DFT results

| crystal | symmetry | system | method | remark | result |
|---|---|---|---|---|---|
| MgLu₂O₄ | I4/mmm | - | PBE | - | directionally averaged hole effective mass (harmonic mean) 1.314 m_0 |
| Mg5In3 | P3m1 | - | PET-OMat-S (machine-learned potential) | - | mean atomic volume 24.3 A^3/atom |
| ZrWO₄ | P2/c | - | PBEsol | doubtful: it includes the strain energy of another functional's geometry | ΔEf -2.47 eV per atom |
| ordered Sn₀.₂Si₀.₈C | P3m1 | -0.8% biaxial strain in the (0001) plane | GFN1-xTB (tight binding) | - | mean atomic volume 11.5 A^3/atom |
| ScTiN2 | P4/mmm | - | r2SCAN | - | unit-cell edge length a 3.091 angstrom; cell parameter along the c axis 4.357 angstrom; mass per unit volume 4.819 g/cm3; mean nearest-neighbour (NN) spacing 2.178 angstrom; distance from titanium to the closest atom in its first coordination shell 2.178 angstrom; longest Ti bond length in the first coordination shell 2.186 angstrom |
| Cu₃CSe | Amm2 | +1.6% uniaxial strain along [010], other dimensions held | PBE | - | mean nearest-neighbour (NN) spacing 2.127 angstrom; distance from copper to the closest atom in its first coordination shell 2.010 angstrom; longest Cu bond length in the first coordination shell 2.079 angstrom |
| CdSnSe2 | P4/nmm | - | SevenNet-0 (machine-learned potential) | doubtful: it includes the strain energy of another functional's geometry | ΔEf -0.30 eV per atom |
| ordered Sc₀.₁₂₅Ga₀.₁₂₅Al₀.₇₅N | C2/m | +1.5% biaxial strain in the (100) plane, other dimensions held | PBEsol | - | mean nearest-neighbour (NN) spacing 2.024 angstrom; distance from gallium to the closest atom in its first coordination shell 2.022 angstrom; longest Ga bond length in the first coordination shell 2.127 angstrom |
| AgNi₂Al₃ | P2/m | - | LDA | - | lowest zone-centre optic mode frequency (negative when imaginary) 110.5 cm^-1 |
| PtPdSe₄ | P2₁/c | +1% biaxial strain in the (001) plane | rev-vdW-DF2 | - | longest Se bond length in the first coordination shell 2.476 angstrom; out-of-plane strain normal to (001) -0.384 % |
| ordered Sr₀.₅Ca₀.₅Mo₀.₅W₀.₅O₄ | I-4 | +3% biaxial strain in the (001) plane, other dimensions held | HSE06@PBE | - | calculated energy gap 5.57 eV |
| Y₃AlO₆ | R3 | -3.6% uniaxial strain along [11-20] | PBEsol | - | cell parameter along the c axis 14.35 angstrom; mass per unit volume 5.228 g/cm3; mean nearest-neighbour (NN) spacing 2.017 angstrom; distance from yttrium to the closest atom in its first coordination shell 2.144 angstrom; longest Y bond length in the first coordination shell 2.406 angstrom; mean lateral strain ε_lat 1.423 % |